DFT results

When the etch step (*Si)SiF3 + HF(g) → *SiH + SiF4(g) (HF breaking the last Si-Si back bond; once the site has reacted with 2 HF) on Si(100)-(2×1) surface with every surface dimer terminated by one H per atom (A = 1.18 nm² per surface cell) is calculated with r2SCAN+rVV10, the ZPE(TS) − ZPE(adsorbed state) is -0.12 eV, the zero-point energy correction to the transition-state energy, relative to the separated reactants is -0.06 eV, the zero-point correction to the adsorption energy before reaction is 0.06 eV and the zero-point contribution to the reaction energy with reactants and products both at infinite separation is 0.02 eV.